## La<sub>2</sub>SeSPo (space group Cm, #8)
DFT-HSE06 results
remark: doubtful: it includes the strain energy of another functional's geometry
ΔE<sub>mix</sub> vs. P-3m1 La<sub>2</sub>S<sub>2</sub>Po and P-3m1 La<sub>2</sub>Se<sub>2</sub>Po: 14.32 meV per atom